DFT results

Q: What does AM05+SOC give for TiTaNiAl5 (P4/mmm)?
A: The density of states within about 0.2 eV of the Fermi level is 0.780 states/eV per atom, the largest spin moment on one atom is 0.331 μB and the largest orbital moment on one atom, in size is 0.007 μB.

Q: What does rev-vdW-DF2 give for Mg₂CdGeSe₄ (Cm, monoclinic)?
A: The density of states within about 0.2 eV of the Fermi level is 0.042 states/eV per atom.

Task: estimate the mBEEF result for titanium ruthenium silicide (TiRuSi) (P-62m, hexagonal).
Answer: density of states within about 0.2 eV of the Fermi level 0.545 states/eV per atom

Q: What does SCAN give for platinum phosphide (PtP) (R-3m, rhombohedral) (biaxially strained by -4.5% in the (0001) plane)?
A: The density of states within about 0.2 eV of the Fermi level is 0.437 states/eV per atom and the mean Fermi velocity is 6.980 10⁵ m/s.

Q: What does r²SCAN give for intermetallic PtAu₂AgIn₂ (R3m, rhombohedral)?
A: The density of states within about 0.2 eV of the Fermi level is 0.366 states/eV per atom.

Q: What does HSE06 give for intermetallic LaAuGa₂Al₄ (P4/mmm, tetragonal)?
A: The density of states within about 0.2 eV of the Fermi level is 0.185 states/eV per atom.

Task: estimate the GGA-PBEsol result for Fe2Co3PtNi2 (Cmmm).
Answer: density of states within about 0.2 eV of the Fermi level 0.837 states/eV per atom, spin polarisation near the Fermi level -52.29 %, largest spin moment on one atom 2.700 μB, orbital moment of the most magnetic element 0.058 μB, shear modulus (Hill average) 109.9 GPa and Young's modulus (Hill average) 285.1 GPa

Q: What does MS2 give for intermetallic La₂Ni₃ (Cmce, orthorhombic) (+2% uniaxial deformation along [001], cell otherwise fixed)?
A: The density of states within about 0.2 eV of the Fermi level is 0.814 states/eV per atom.

Task: estimate the GGA-PBEsol result for Zr2GaB (R-3m) (-0.5% biaxial strain in the (11-20) plane).
Answer: density of states within about 0.2 eV of the Fermi level 0.454 states/eV per atom, mean Fermi velocity 4.686 10⁵ m/s, energy relative to the unstrained cell 0.624 meV/atom and mean in-plane stress, positive in tension -1.119 GPa

Q: What does TASK give for As₄Te₃ (R-3m, rhombohedral)?
A: The density of states within about 0.2 eV of the Fermi level is 0.058 states/eV per atom.

Task: estimate the HSE06 result for titanium vanadium molybdenum nitride (TiVMo₂N₂) (Amm2, orthorhombic).
Answer: density of states within about 0.2 eV of the Fermi level 0.432 states/eV per atom

Task: estimate the LDA result for hexagonal W₂N₃ (at 6 GPa).
Answer: density of states within about 0.2 eV of the Fermi level 0.414 states/eV per atom

Task: estimate the HSE06 result for intermetallic Sr₂Ga₂Bi (Cmmm, orthorhombic).
Answer: density of states within about 0.2 eV of the Fermi level 0.429 states/eV per atom

Task: estimate the GGA-PBEsol result for intermetallic Ti₃AuIn₂ (P4/mmm, tetragonal).
Answer: density of states within about 0.2 eV of the Fermi level 0.934 states/eV per atom, shear modulus (Hill average) 60.32 GPa, Young's modulus (Hill average) 155.2 GPa, elastic constant C11 183.2 GPa, elastic constant C12 80.96 GPa and elastic constant C13 98.08 GPa

Task: estimate the TPSS result for CrSi (P213) (-1.5% biaxial strain in the (110) plane) (remark: doubtful: the average over energy may be far from the value at the Fermi level itself, and can even change the other way).
Answer: density of states within about 0.2 eV of the Fermi level 1.017 states/eV per atom

Task: estimate the r²SCAN result for MoNiCu5 (Cm).
Answer: density of states within about 0.2 eV of the Fermi level 0.694 states/eV per atom

Task: estimate the r²SCAN result for barium gold oxide (BaAuO₂) (Cmmm, orthorhombic).
Answer: density of states within about 0.2 eV of the Fermi level 0.448 states/eV per atom, shear modulus (Hill average) 26.77 GPa, Young's modulus (Hill average) 72.75 GPa, Poisson's ratio (Hill average) 0.359, longitudinal speed of sound in a polycrystal 3.768 km/s and transverse speed of sound in a polycrystal 1.768 km/s

Q: What does rMS-RPBEl give for intermetallic AuIn (Pnma, orthorhombic) ([100] axis strained uniaxially by +2.4%)?
A: The density of states within about 0.2 eV of the Fermi level is 0.308 states/eV per atom.

Task: estimate the r2SCAN+D4 result for HgI (Pm-3m) (at 0.5 GPa).
Answer: density of states within about 0.2 eV of the Fermi level 0.327 states/eV per atom, mean Fermi velocity 8.657 10⁵ m/s and enthalpy relative to the I4/mmm structure 278.2 meV/atom

Q: What does LDA give for intermetallic Co₂NiPd (P4/nmm, tetragonal)?
A: The density of states within about 0.2 eV of the Fermi level is 1.088 states/eV per atom, the spin polarisation near the Fermi level is -66.09 %, the shear modulus (Hill average) is 111.1 GPa, the Young's modulus (Hill average) is 290.1 GPa, the elastic constant C11 is 432.2 GPa and the elastic constant C12 is 115.2 GPa.

Q: What does r²SCAN give for intermetallic Mn₄NiAl₅ (P4/mmm, tetragonal) (biaxially strained by -2% in the (100) plane)?
A: The density of states within about 0.2 eV of the Fermi level is 0.448 states/eV per atom, the spin polarisation near the Fermi level is -25.00 %, the largest spin moment on one atom is 2.761 μB, the energy relative to the unstrained cell is 9.940 meV/atom and the mean in-plane stress, positive in tension is -6.152 GPa.

Task: estimate the LDA result for tin cadmium sulfide (Sn₃CdS₄) (Pm-3m, cubic).
Answer: density of states within about 0.2 eV of the Fermi level 0.167 states/eV per atom

Q: What does GGA-PBEsol give for hafnium zirconium nitride (HfZr₂N) (Immm, orthorhombic) (biaxially strained by +1.5% in the (001) plane)?
A: The density of states within about 0.2 eV of the Fermi level is 0.582 states/eV per atom, the mean Fermi velocity is 3.613 10⁵ m/s, the energy relative to the unstrained cell is 7.649 meV/atom and the mean in-plane stress, positive in tension is 4.689 GPa.

Task: estimate the GAM result for indium bismuth selenide (In₂BiSe) (P4/mmm, tetragonal).
Answer: density of states within about 0.2 eV of the Fermi level 0.468 states/eV per atom and mean Fermi velocity 7.747 10⁵ m/s

Q: What does HSE06+D3(BJ) give for tantalum titanium selenide (TaTi₂Se₆) (C2/m, monoclinic) (under biaxial strain of -3.6% in the (001) plane, other dimensions fixed)?
A: The density of states within about 0.2 eV of the Fermi level is 0.284 states/eV per atom, the energy relative to the unstrained cell is 23.16 meV/atom and the mean in-plane stress, positive in tension is -5.456 GPa.

Q: What does WC give for intermetallic VPt (Pm-3m, cubic)?
A: The density of states within about 0.2 eV of the Fermi level is 1.786 states/eV per atom, the mean Fermi velocity is 3.008 10⁵ m/s, the spin polarisation near the Fermi level is 43.94 % and the largest spin moment on one atom is 1.507 μB.

Q: What does LDA give for palladium silicide (Pd₂Si) (P6₃/mmc, hexagonal)?
A: The density of states within about 0.2 eV of the Fermi level is 0.461 states/eV per atom.

Task: estimate the HSE06 result for L12 TiAl3 (Pm-3m).
Answer: density of states within about 0.2 eV of the Fermi level 0.455 states/eV per atom and mean Fermi velocity 6.402 10⁵ m/s

Task: estimate the optPBE-vdW result for europium cobalt phosphide (EuCo₄P₃) (P4/mmm, tetragonal).
Answer: density of states within about 0.2 eV of the Fermi level 0.632 states/eV per atom, spin polarisation near the Fermi level 23.14 % and largest spin moment on one atom 6.494 μB

Task: estimate the GGA-PBEsol result for intermetallic La₂Ni₄ZnGa₃ (P-4m2, tetragonal).
Answer: density of states within about 0.2 eV of the Fermi level 0.783 states/eV per atom

Task: estimate the r²SCAN result for intermetallic FeNi₅ (P4/mmm, tetragonal) (biaxially strained by +1% in the (001) plane).
Answer: density of states within about 0.2 eV of the Fermi level 0.964 states/eV per atom, spin polarisation near the Fermi level -69.61 % and largest spin moment on one atom 2.891 μB

Task: estimate the GGA-PBEsol result for BaScB2O6 (R-3) (-2% uniaxial strain along [1-100]).
Answer: density of states within about 0.2 eV of the Fermi level 0.564 states/eV per atom, energy relative to the unstrained cell 2.073 meV/atom and uniaxial stress, positive in tension -2.435 GPa